Computed values

RPBE predicts that a periodically ordered alloy containing 1 Co_Ru per 16 Ru lattice sites in ruthenium (P6_3/mmc) (neutral Ru15Co cell of symmetry P-6m2, in tension along [0001], other stresses relaxed) (remark: may be of another magnetic state) has a true tensile stress σ at ε = 10% of 35.3 GPa and a true tensile stress σ at ε = 12.5% of 33.9 GPa.